Relaxed structures from a DFT study of Mg in place of Al paired with O in place of N at the 180° domain wall on (10-10) in wurtzite AlN

They can include metastable forms and reference structures, such as a clean host or a free molecule. Learned potentials proposed many of the starting structures, and made any amorphous part.

The defect with the wall at one place (Al215MgN215O), relaxed in r2SCAN+rVV10:
432
Lattice="14.9181 0 0 0 12.4148 0 -0.0006 1.5534 24.2525" pbc="T T T"
N 2.713 2.243 0.939
Al 4.632 2.243 0.944
N 7.684 2.243 0.938
Al 9.604 2.243 0.943
N 12.658 2.243 0.939
Al 14.578 2.243 0.943
N 2.712 5.347 0.94
Al 4.632 5.347 0.944
N 7.684 5.347 0.938
Al 9.604 5.347 0.943
N 12.658 5.347 0.939
Al 14.578 5.347 0.943
N 2.712 8.45 0.939
Al 4.632 8.45 0.943
N 7.684 8.45 0.938
Al 9.604 8.45 0.943
N 12.658 8.45 0.938
Al 14.578 8.449 0.943
N 2.712 11.554 0.939
Al 4.633 11.554 0.943
N 7.684 11.554 0.938
Al 9.604 11.554 0.943
N 12.658 11.554 0.938
Al 14.578 11.554 0.942
N 0.243 0.691 1.811
Al 2.131 0.691 1.799
N 5.215 0.691 1.812
Al 7.102 0.691 1.799
N 10.188 0.691 1.812
Al 12.075 0.691 1.798
N 0.243 3.795 1.812
Al 2.131 3.795 1.8
N 5.215 3.795 1.813
Al 7.102 3.795 1.799
N 10.187 3.795 1.812
Al 12.075 3.795 1.799
N 0.243 6.898 1.813
Al 2.131 6.898 1.801
N 5.215 6.898 1.813
Al 7.102 6.898 1.799
N 10.187 6.898 1.812
Al 12.075 6.898 1.799
N 0.243 10.002 1.811
Al 2.131 10.002 1.799
N 5.215 10.002 1.812
Al 7.102 10.002 1.799
N 10.188 10.002 1.812
Al 12.075 10.002 1.798
N 2.722 0.692 3.601
Al 4.619 0.692 3.607
N 7.693 0.692 3.599
Al 9.589 0.692 3.605
N 12.667 0.692 3.599
Al 14.563 0.692 3.603
N 2.721 3.795 3.602
Al 4.618 3.795 3.607
N 7.693 3.795 3.6
Al 9.589 3.796 3.606
N 12.667 3.795 3.599
Al 14.563 3.796 3.606
N 2.721 6.898 3.602
Al 4.618 6.898 3.607
N 7.693 6.898 3.6
Al 9.589 6.898 3.606
N 12.667 6.898 3.599
Al 14.563 6.897 3.606
N 2.722 10.002 3.6
Al 4.619 10.002 3.607
N 7.693 10.002 3.599
Al 9.589 10.002 3.605
N 12.667 10.002 3.599
Al 14.563 10.001 3.602
N 0.236 2.243 4.494
Al 2.133 2.243 4.489
N 5.207 2.243 4.497
Al 7.103 2.244 4.487
N 10.18 2.243 4.495
Al 12.075 2.244 4.484
N 0.235 5.347 4.499
Al 2.131 5.347 4.49
N 5.206 5.347 4.498
Al 7.103 5.347 4.489
N 10.18 5.347 4.496
Al 12.076 5.347 4.488
Al 7.103 8.45 4.487
Al 12.075 8.449 4.484
N 0.236 8.45 4.494
Al 2.133 8.45 4.489
N 5.207 8.45 4.497
N 10.18 8.45 4.495
N 0.236 11.554 4.491
Al 2.134 11.554 4.485
N 5.208 11.554 4.496
Al 7.104 11.554 4.486
N 10.18 11.554 4.495
Al 12.074 11.554 4.482
N 2.727 2.241 6.288
Al 4.618 2.244 6.296
N 7.702 2.245 6.282
Al 9.588 2.246 6.294
N 12.673 2.244 6.281
Al 14.559 2.248 6.287
N 2.726 5.347 6.288
Al 4.615 5.347 6.297
N 7.7 5.347 6.285
Al 9.588 5.347 6.295
N 12.674 5.347 6.284
Al 14.562 5.347 6.298
N 7.702 8.449 6.282
Al 9.588 8.447 6.294
N 12.673 8.449 6.281
Al 14.559 8.445 6.287
N 2.727 8.453 6.288
Al 4.618 8.45 6.296
N 2.731 11.554 6.284
Al 4.622 11.554 6.296
N 7.703 11.554 6.281
Al 9.589 11.554 6.293
N 12.671 11.554 6.281
Al 14.556 11.554 6.279
N 0.22 0.689 7.147
Al 2.149 0.687 7.149
Al 7.124 0.692 7.149
Al 12.087 0.694 7.143
N 0.22 10.005 7.147
Al 2.149 10.006 7.15
Al 7.124 10.002 7.149
Al 12.087 10 7.143
N 5.202 0.693 7.158
N 10.172 0.692 7.157
N 0.223 3.792 7.161
Al 2.145 3.794 7.156
N 5.196 3.795 7.159
Al 7.116 3.796 7.153
N 10.171 3.796 7.158
Al 12.09 3.796 7.152
N 0.223 6.902 7.161
Al 2.145 6.899 7.156
N 5.196 6.899 7.159
Al 7.116 6.898 7.153
N 10.171 6.898 7.158
Al 12.09 6.897 7.152
N 5.202 10.001 7.158
N 10.172 10.002 7.157
Al 0.318 0.727 9.001
N 2.213 0.677 9.038
Al 5.316 0.693 9.035
N 7.233 0.693 9.026
Al 10.262 0.697 9.034
N 12.199 0.694 9.024
Al 0.32 3.794 9.041
N 2.239 3.79 9.034
Al 5.294 3.794 9.038
N 7.214 3.795 9.03
Al 10.269 3.798 9.038
N 12.19 3.796 9.029
Al 0.32 6.9 9.041
N 2.239 6.904 9.034
Al 5.294 6.9 9.038
N 7.214 6.899 9.03
Al 10.269 6.896 9.038
N 12.19 6.898 9.029
Al 0.318 9.967 9.001
N 2.213 10.017 9.038
Al 5.316 10.001 9.035
N 7.233 10.001 9.026
Al 10.262 9.997 9.034
N 12.199 10 9.024
O 14.591 11.554 9.744
Al 2.821 2.238 9.904
N 4.711 2.237 9.902
Al 7.801 2.247 9.896
N 9.688 2.246 9.903
N 14.65 2.229 9.911
Al 12.759 2.25 9.906
Al 2.823 5.347 9.899
N 4.711 5.347 9.903
Al 7.795 5.347 9.897
N 9.684 5.347 9.905
Al 12.768 5.347 9.9
N 14.657 5.347 9.906
Al 7.801 8.447 9.896
N 9.688 8.448 9.903
Al 12.759 8.444 9.906
Al 2.821 8.456 9.904
N 4.711 8.457 9.902
N 14.65 8.465 9.911
Al 2.857 11.554 9.907
N 4.739 11.554 9.884
Al 7.803 11.554 9.9
N 9.702 11.554 9.907
Al 12.702 11.554 9.883
N 2.236 2.248 11.695
Al 5.314 2.244 11.702
N 7.211 2.245 11.691
Al 10.276 2.247 11.705
Al 0.338 2.255 11.725
N 12.162 2.252 11.692
Al 0.343 5.347 11.704
N 2.238 5.347 11.694
Al 5.309 5.347 11.701
N 7.204 5.347 11.693
Al 10.28 5.347 11.704
N 12.173 5.347 11.694
Al 0.338 8.439 11.725
N 2.236 8.447 11.695
Al 5.314 8.45 11.702
N 7.211 8.449 11.691
Al 10.276 8.448 11.705
N 12.162 8.442 11.692
Mg 0.329 11.554 11.734
N 2.348 11.554 11.681
Al 5.294 11.554 11.703
N 7.202 11.555 11.691
Al 10.296 11.554 11.708
N 12.214 11.555 11.687
Al 2.822 3.795 12.592
N 4.722 3.796 12.59
Al 7.79 3.797 12.592
N 9.687 3.797 12.594
Al 12.766 3.798 12.592
N 14.663 3.815 12.592
Al 2.822 6.899 12.592
N 4.722 6.898 12.59
Al 7.79 6.898 12.592
N 9.687 6.897 12.594
Al 12.766 6.896 12.592
N 14.663 6.879 12.592
N 14.624 9.896 12.644
Al 2.83 10.008 12.587
N 4.737 9.992 12.597
Al 7.789 10.005 12.59
N 9.693 10.006 12.591
Al 12.774 9.979 12.606
Al 2.83 13.101 12.587
N 4.737 13.117 12.597
Al 7.789 13.104 12.59
N 9.693 13.103 12.591
Al 12.774 13.13 12.606
N 14.625 13.213 12.643
Al 0.332 3.796 14.388
N 2.232 3.796 14.384
Al 5.306 3.795 14.386
N 7.203 3.796 14.384
Al 10.28 3.796 14.387
N 12.177 3.795 14.385
Al 0.332 6.899 14.388
N 2.232 6.899 14.384
Al 5.306 6.899 14.386
N 7.203 6.899 14.384
Al 10.28 6.899 14.387
N 12.177 6.899 14.385
Al 0.329 9.988 14.386
N 2.234 10.001 14.384
Al 5.31 10.001 14.387
N 7.209 10.002 14.385
Al 10.274 10.003 14.39
N 12.164 10.003 14.393
Al 0.329 13.121 14.386
N 2.234 13.108 14.384
Al 5.31 13.109 14.387
N 7.209 13.107 14.385
Al 10.274 13.107 14.39
N 12.164 13.107 14.393
Al 2.819 2.242 15.28
N 4.719 2.245 15.283
Al 7.792 2.245 15.281
N 9.688 2.246 15.282
Al 12.768 2.243 15.284
N 14.664 2.255 15.301
Al 2.818 5.347 15.281
N 4.717 5.347 15.281
Al 7.793 5.347 15.28
N 9.691 5.347 15.281
Al 12.767 5.347 15.281
N 14.664 5.347 15.286
N 4.719 8.449 15.283
Al 7.792 8.45 15.281
N 9.688 8.448 15.282
N 14.664 8.44 15.301
Al 2.819 8.453 15.28
Al 12.768 8.452 15.284
Al 2.817 11.555 15.275
N 4.72 11.555 15.28
Al 7.791 11.555 15.282
N 9.685 11.555 15.284
Al 12.766 11.555 15.279
N 14.663 11.555 15.28
Al 0.336 2.247 17.081
N 2.234 2.245 17.076
Al 5.305 2.244 17.074
N 7.204 2.244 17.074
Al 10.279 2.244 17.074
N 12.176 2.245 17.076
Al 0.334 5.348 17.076
N 2.232 5.348 17.074
Al 5.306 5.348 17.073
N 7.204 5.348 17.072
Al 10.28 5.348 17.073
N 12.177 5.348 17.074
Al 0.336 8.448 17.081
N 2.234 8.45 17.076
Al 5.305 8.451 17.074
N 7.204 8.451 17.074
Al 10.279 8.451 17.073
N 12.176 8.45 17.076
Al 0.334 11.555 17.069
N 2.233 11.555 17.073
Al 5.305 11.555 17.072
N 7.203 11.555 17.074
Al 10.28 11.555 17.073
N 12.177 11.555 17.075
Al 2.822 3.796 17.968
N 4.719 3.797 17.97
Al 7.793 3.796 17.967
N 9.69 3.796 17.97
Al 12.767 3.796 17.969
N 14.664 3.798 17.977
Al 2.822 6.899 17.968
N 4.719 6.898 17.97
Al 7.793 6.899 17.967
N 9.69 6.899 17.97
Al 12.767 6.899 17.969
N 14.664 6.897 17.977
Al 2.821 10.004 17.967
N 4.719 10.003 17.97
Al 7.793 10.003 17.967
N 9.69 10.003 17.969
Al 12.767 10.003 17.967
N 14.665 10.004 17.972
Al 2.821 13.106 17.967
N 4.719 13.107 17.97
Al 7.793 13.107 17.967
N 9.69 13.107 17.969
Al 12.767 13.107 17.967
N 14.665 13.106 17.972
Al 0.334 3.797 19.766
N 2.234 3.796 19.763
Al 5.306 3.796 19.762
N 7.205 3.796 19.761
Al 10.279 3.796 19.762
N 12.178 3.796 19.762
Al 0.334 6.899 19.766
N 2.234 6.899 19.763
Al 5.306 6.899 19.762
N 7.205 6.899 19.761
Al 10.279 6.899 19.762
N 12.178 6.899 19.762
Al 0.334 10.004 19.762
N 2.233 10.003 19.762
Al 5.306 10.003 19.761
N 7.205 10.003 19.761
Al 10.279 10.003 19.761
N 12.178 10.003 19.762
Al 0.334 13.106 19.762
N 2.233 13.107 19.762
Al 5.306 13.107 19.761
N 7.205 13.107 19.761
Al 10.279 13.107 19.761
N 12.178 13.107 19.762
Al 7.797 2.244 20.649
Al 12.77 2.244 20.65
Al 7.797 5.348 20.65
Al 7.797 8.451 20.649
Al 12.77 8.451 20.65
Al 2.825 11.555 20.65
Al 7.797 11.555 20.649
Al 12.77 11.555 20.65
Al 2.825 2.244 20.65
N 4.72 2.244 20.657
N 9.692 2.244 20.657
N 14.665 2.244 20.659
Al 2.825 5.348 20.651
N 4.72 5.348 20.658
N 9.692 5.348 20.657
Al 12.77 5.348 20.651
N 14.665 5.348 20.661
Al 2.825 8.452 20.65
N 4.72 8.451 20.657
N 9.692 8.451 20.657
N 14.666 8.452 20.659
N 4.72 11.555 20.657
N 9.692 11.555 20.657
N 14.665 11.555 20.659
N 2.227 2.244 22.446
N 7.199 2.244 22.445
N 12.172 2.244 22.445
N 2.227 5.348 22.447
N 7.199 5.348 22.445
N 12.172 5.348 22.446
N 2.227 8.452 22.446
N 7.199 8.452 22.445
N 12.172 8.452 22.445
N 2.227 11.555 22.446
N 7.199 11.555 22.445
N 12.172 11.555 22.445
Al 0.339 2.244 22.455
Al 5.311 2.244 22.454
Al 10.284 2.244 22.454
Al 0.339 5.348 22.456
Al 5.311 5.348 22.455
Al 10.284 5.348 22.454
Al 0.339 8.452 22.455
Al 5.311 8.452 22.454
Al 10.284 8.452 22.454
Al 0.339 11.555 22.454
Al 5.311 11.555 22.454
Al 10.284 11.555 22.453
Al 2.811 3.796 23.312
N 4.731 3.796 23.319
Al 7.783 3.796 23.311
N 9.702 3.796 23.319
Al 12.756 3.796 23.311
N 14.676 3.796 23.32
Al 2.811 6.9 23.312
N 4.73 6.9 23.32
Al 7.783 6.9 23.311
N 9.702 6.9 23.319
Al 12.756 6.9 23.311
N 14.676 6.9 23.32
Al 2.811 10.003 23.312
N 4.73 10.003 23.319
Al 7.783 10.003 23.311
N 9.702 10.003 23.319
Al 12.756 10.003 23.311
N 14.676 10.003 23.319
Al 2.811 13.107 23.312
N 4.73 13.107 23.319
Al 7.783 13.107 23.311
N 9.703 13.107 23.319
Al 12.756 13.107 23.311
N 14.676 13.107 23.319

The defect with the wall at one place (Al215MgN215O), relaxed in r2SCAN+rVV10:
432
Lattice="14.9181 0 0 0 12.4148 0 -0.0006 1.5534 24.2525" pbc="T T T"
N 2.713 2.243 0.937
Al 4.634 2.243 0.942
N 7.686 2.243 0.94
Al 9.605 2.243 0.944
N 12.658 2.243 0.94
Al 14.578 2.244 0.942
N 2.713 5.346 0.937
Al 4.633 5.346 0.942
N 7.686 5.346 0.94
Al 9.606 5.346 0.945
N 12.658 5.346 0.941
Al 14.578 5.347 0.943
N 2.713 8.449 0.937
Al 4.633 8.45 0.942
N 7.686 8.45 0.939
Al 9.605 8.45 0.944
N 12.658 8.45 0.94
Al 14.578 8.449 0.942
N 2.713 11.554 0.937
Al 4.634 11.554 0.942
N 7.686 11.554 0.939
Al 9.605 11.554 0.944
N 12.658 11.554 0.94
Al 14.578 11.554 0.942
N 0.244 0.691 1.81
Al 2.132 0.691 1.797
N 5.217 0.691 1.811
Al 7.104 0.691 1.801
N 10.188 0.691 1.814
Al 12.076 0.691 1.801
N 0.243 3.795 1.812
Al 2.132 3.795 1.798
N 5.217 3.795 1.811
Al 7.105 3.795 1.801
N 10.189 3.794 1.815
Al 12.076 3.795 1.802
N 0.243 6.898 1.812
Al 2.132 6.898 1.798
N 5.217 6.898 1.811
Al 7.105 6.898 1.801
N 10.189 6.899 1.815
Al 12.076 6.898 1.802
N 0.244 10.002 1.81
Al 2.132 10.001 1.797
N 5.217 10.002 1.811
Al 7.104 10.002 1.801
N 10.188 10.002 1.814
Al 12.076 10.002 1.801
N 2.724 0.692 3.597
Al 4.62 0.692 3.603
N 7.696 0.691 3.601
Al 9.59 0.691 3.607
N 12.668 0.691 3.602
Al 14.563 0.692 3.6
N 2.723 3.796 3.598
Al 4.619 3.796 3.604
N 7.696 3.795 3.602
Al 9.591 3.795 3.608
N 12.668 3.794 3.604
Al 14.563 3.797 3.603
N 2.723 6.897 3.598
Al 4.619 6.897 3.604
N 7.696 6.898 3.602
Al 9.591 6.898 3.608
N 12.668 6.899 3.604
Al 14.563 6.897 3.603
N 2.724 10.001 3.597
Al 4.62 10.001 3.603
N 7.696 10.002 3.601
Al 9.59 10.002 3.607
N 12.668 10.002 3.602
Al 14.563 10.001 3.6
N 0.237 2.244 4.491
Al 2.137 2.245 4.487
N 5.21 2.244 4.494
Al 7.109 2.243 4.494
N 10.182 2.242 4.5
Al 12.08 2.242 4.495
N 0.236 5.347 4.498
Al 2.136 5.347 4.492
N 5.209 5.347 4.496
Al 7.108 5.347 4.494
N 10.182 5.347 4.499
Al 12.08 5.347 4.497
N 0.237 8.45 4.491
Al 2.137 8.448 4.487
N 5.21 8.45 4.494
Al 7.109 8.45 4.494
N 10.182 8.451 4.5
Al 12.08 8.451 4.495
N 0.238 11.554 4.487
Al 2.138 11.554 4.484
N 5.21 11.554 4.493
Al 7.109 11.554 4.493
N 10.181 11.554 4.5
Al 12.079 11.554 4.492
N 2.724 2.246 6.281
Al 4.623 2.246 6.286
N 7.696 2.242 6.29
Al 9.595 2.243 6.294
N 12.669 2.24 6.293
Al 14.567 2.25 6.279
N 2.722 5.347 6.286
Al 4.622 5.347 6.29
N 7.696 5.347 6.289
Al 9.595 5.347 6.293
N 12.669 5.347 6.292
Al 14.567 5.347 6.293
N 2.724 8.447 6.281
Al 4.623 8.447 6.286
Al 14.567 8.444 6.279
N 7.696 8.451 6.29
Al 9.595 8.451 6.294
N 12.669 8.453 6.293
N 2.724 11.554 6.279
Al 4.624 11.554 6.285
N 7.695 11.554 6.289
Al 9.594 11.554 6.293
N 12.671 11.554 6.288
Al 14.566 11.554 6.271
N 0.242 0.69 7.165
Al 2.14 0.694 7.162
N 5.206 0.693 7.179
Al 7.102 0.691 7.178
N 10.184 0.689 7.191
Al 12.077 0.688 7.18
N 0.236 3.792 7.185
Al 2.133 3.796 7.177
N 5.208 3.795 7.183
Al 7.104 3.795 7.18
N 10.183 3.794 7.186
Al 12.077 3.795 7.183
N 0.236 6.901 7.185
Al 2.133 6.898 7.177
N 5.208 6.898 7.183
Al 7.104 6.898 7.18
N 10.183 6.899 7.186
Al 12.077 6.899 7.183
N 0.242 10.004 7.166
Al 2.14 10 7.162
N 5.206 10.001 7.179
Al 7.102 10.002 7.178
N 10.184 10.004 7.191
Al 12.077 10.005 7.18
Al 14.571 0.725 8.936
Al 14.571 9.969 8.936
N 2.721 0.696 8.958
Al 4.619 0.698 8.976
N 7.694 0.689 8.974
Al 9.58 0.69 8.988
N 12.7 0.676 8.982
N 2.729 3.795 8.969
Al 4.618 3.796 8.983
N 7.7 3.794 8.973
Al 9.589 3.794 8.985
N 12.678 3.791 8.977
Al 14.566 3.794 8.987
N 2.729 6.899 8.969
Al 4.617 6.897 8.983
N 7.701 6.899 8.973
Al 9.589 6.9 8.985
N 12.678 6.903 8.977
Al 14.566 6.9 8.987
N 2.721 9.998 8.958
Al 4.619 9.996 8.976
N 7.694 10.005 8.974
Al 9.58 10.004 8.988
N 12.7 10.018 8.983
O 0.288 11.555 9.68
N 0.233 2.225 9.847
Al 2.154 2.247 9.848
N 5.194 2.244 9.847
Al 7.115 2.244 9.845
N 10.171 2.238 9.842
N 0.231 5.347 9.845
Al 2.152 5.347 9.843
N 5.197 5.347 9.846
Al 7.118 5.347 9.844
N 10.171 5.347 9.846
Al 12.091 5.347 9.848
Al 2.154 8.447 9.848
Al 7.115 8.45 9.845
N 0.233 8.469 9.847
N 5.194 8.45 9.847
N 10.171 8.456 9.842
Al 2.239 11.554 9.845
N 5.181 11.554 9.838
Al 7.103 11.554 9.847
Al 12.091 2.241 9.852
Al 12.091 8.453 9.852
N 10.169 11.554 9.853
Al 12.071 11.554 9.852
Al 5.294 2.244 11.731
N 7.215 2.244 11.719
Al 10.259 2.245 11.728
Al 0.325 2.258 11.747
N 2.249 2.251 11.716
N 12.169 2.253 11.721
Al 0.331 5.347 11.728
N 2.252 5.347 11.716
Al 5.295 5.347 11.728
N 7.214 5.347 11.72
Al 10.266 5.347 11.729
N 12.182 5.347 11.722
Al 0.325 8.436 11.746
N 2.249 8.443 11.716
Al 10.259 8.45 11.728
N 12.169 8.442 11.721
Al 5.294 8.45 11.731
N 7.215 8.45 11.719
Mg 0.259 11.555 11.74
N 2.329 11.554 11.664
Al 5.262 11.554 11.727
N 7.196 11.555 11.719
Al 10.277 11.555 11.74
N 12.212 11.555 11.723
Al 2.827 3.797 12.588
N 4.714 3.797 12.596
Al 7.792 3.796 12.588
N 9.678 3.796 12.596
Al 12.77 3.797 12.587
N 14.657 3.816 12.593
Al 2.827 6.898 12.588
N 4.714 6.897 12.596
Al 7.792 6.898 12.588
N 9.678 6.898 12.596
Al 12.77 6.897 12.587
N 14.657 6.878 12.593
Al 2.818 10.009 12.573
N 4.713 9.994 12.6
Al 7.787 10.007 12.585
N 9.678 10.005 12.595
Al 12.772 9.98 12.604
Al 2.818 13.1 12.573
N 4.713 13.115 12.6
Al 7.787 13.102 12.585
N 9.678 13.104 12.595
Al 12.772 13.129 12.604
N 14.618 9.891 12.65
N 14.618 13.218 12.65
Al 0.332 3.795 14.392
N 2.23 3.796 14.383
Al 5.307 3.796 14.393
N 7.201 3.796 14.385
Al 10.281 3.795 14.391
N 12.176 3.795 14.385
Al 0.332 6.899 14.392
N 2.23 6.899 14.383
Al 5.307 6.899 14.393
N 7.201 6.898 14.385
Al 10.281 6.9 14.391
N 12.176 6.899 14.385
Al 0.327 9.989 14.39
N 2.23 10.004 14.377
Al 5.305 10.002 14.391
N 7.202 10.002 14.385
Al 10.273 10.003 14.396
N 12.16 10.002 14.397
Al 0.327 13.121 14.39
N 2.23 13.105 14.377
Al 5.305 13.108 14.391
N 7.202 13.107 14.385
Al 10.273 13.107 14.396
N 12.16 13.108 14.397
Al 2.814 2.24 15.276
N 4.715 2.245 15.283
Al 7.787 2.244 15.28
N 9.684 2.247 15.283
Al 12.765 2.243 15.284
N 14.662 2.255 15.303
Al 2.815 5.347 15.279
N 4.715 5.347 15.282
Al 7.791 5.347 15.279
N 9.689 5.347 15.281
Al 12.764 5.347 15.28
N 14.662 5.347 15.286
N 4.715 8.45 15.283
N 9.684 8.448 15.283
N 14.662 8.44 15.303
Al 2.814 8.454 15.276
Al 7.787 8.45 15.28
Al 12.765 8.451 15.284
Al 2.812 11.555 15.273
N 4.715 11.555 15.281
Al 7.785 11.555 15.281
N 9.68 11.555 15.284
Al 12.761 11.555 15.279
N 14.659 11.555 15.281
Al 0.334 2.247 17.082
N 2.232 2.244 17.074
Al 5.303 2.244 17.074
N 7.201 2.244 17.074
Al 10.277 2.244 17.075
N 12.173 2.245 17.078
Al 0.332 5.347 17.077
N 2.231 5.348 17.074
Al 5.305 5.347 17.074
N 7.203 5.347 17.073
Al 10.279 5.347 17.074
N 12.176 5.347 17.075
Al 0.334 8.448 17.082
N 12.173 8.45 17.078
N 2.232 8.451 17.074
Al 5.303 8.451 17.074
N 7.201 8.451 17.074
Al 10.277 8.451 17.075
Al 0.331 11.555 17.07
N 2.23 11.555 17.071
Al 5.302 11.555 17.073
N 7.2 11.555 17.075
Al 10.277 11.555 17.074
N 12.174 11.555 17.077
Al 2.82 3.796 17.967
N 4.717 3.796 17.97
Al 7.792 3.796 17.967
N 9.689 3.796 17.97
Al 12.766 3.796 17.969
N 14.663 3.798 17.977
Al 2.82 6.899 17.967
N 4.717 6.899 17.97
Al 7.791 6.899 17.967
N 9.689 6.899 17.97
Al 12.766 6.899 17.969
N 14.663 6.897 17.977
Al 2.818 10.004 17.965
N 4.716 10.003 17.97
Al 7.791 10.003 17.967
N 9.688 10.003 17.97
Al 12.765 10.003 17.968
N 14.663 10.003 17.973
Al 2.818 13.106 17.965
N 4.716 13.107 17.97
Al 7.791 13.107 17.967
N 9.688 13.107 17.97
Al 12.765 13.107 17.968
N 14.663 13.106 17.973
Al 0.333 3.797 19.766
N 2.233 3.796 19.762
Al 5.306 3.796 19.762
N 7.204 3.796 19.761
Al 10.278 3.796 19.762
N 12.176 3.796 19.763
Al 0.333 6.898 19.766
N 2.232 6.899 19.762
Al 5.306 6.899 19.762
N 7.204 6.899 19.761
Al 10.278 6.899 19.762
N 12.176 6.899 19.763
Al 0.332 10.004 19.762
N 2.232 10.003 19.761
Al 5.305 10.003 19.761
N 7.204 10.003 19.761
Al 10.278 10.003 19.762
N 12.177 10.003 19.763
Al 0.332 13.106 19.763
N 2.232 13.107 19.761
Al 5.305 13.107 19.761
N 7.204 13.107 19.761
Al 10.278 13.107 19.762
N 12.177 13.107 19.763
Al 2.824 2.244 20.649
Al 7.796 2.244 20.65
Al 2.824 5.348 20.65
Al 7.796 5.348 20.65
Al 2.824 8.452 20.649
Al 7.796 8.451 20.65
Al 2.824 11.555 20.649
Al 7.796 11.555 20.649
N 4.719 2.244 20.657
N 9.691 2.244 20.657
Al 12.769 2.244 20.651
N 14.664 2.244 20.659
N 4.72 5.348 20.657
N 9.691 5.348 20.658
Al 12.769 5.348 20.652
N 14.664 5.348 20.662
N 4.719 8.451 20.657
N 9.691 8.451 20.658
Al 12.769 8.451 20.651
N 14.664 8.452 20.659
N 4.719 11.555 20.657
N 9.691 11.555 20.657
Al 12.769 11.555 20.65
N 14.664 11.555 20.659
N 2.227 2.244 22.445
N 7.199 2.244 22.446
N 12.171 2.244 22.447
N 2.227 5.348 22.445
N 7.2 5.348 22.446
N 12.171 5.348 22.447
N 2.226 8.451 22.445
N 7.2 8.451 22.446
N 12.171 8.451 22.447
N 2.226 11.555 22.445
N 7.199 11.555 22.445
N 12.171 11.555 22.446
Al 0.338 2.244 22.455
Al 5.312 2.244 22.453
Al 10.284 2.244 22.454
Al 0.339 5.348 22.456
Al 5.312 5.348 22.454
Al 10.284 5.348 22.455
Al 0.338 8.452 22.454
Al 5.312 8.451 22.453
Al 10.284 8.451 22.454
Al 0.338 11.555 22.454
Al 5.312 11.555 22.453
Al 10.283 11.555 22.454
Al 2.811 3.796 23.311
N 4.731 3.796 23.318
Al 7.783 3.796 23.312
N 9.703 3.796 23.32
Al 12.755 3.796 23.313
N 14.675 3.796 23.32
Al 2.811 6.9 23.31
N 4.731 6.9 23.318
Al 7.783 6.9 23.312
N 9.703 6.9 23.32
Al 12.755 6.9 23.313
N 14.675 6.9 23.32
Al 2.811 10.003 23.31
N 4.731 10.003 23.318
Al 7.783 10.003 23.312
N 9.703 10.003 23.32
Al 12.755 10.003 23.312
N 14.675 10.003 23.319
Al 2.811 13.107 23.31
N 4.731 13.107 23.318
Al 7.783 13.107 23.312
N 9.703 13.107 23.32
Al 12.755 13.107 23.312
N 14.675 13.107 23.319
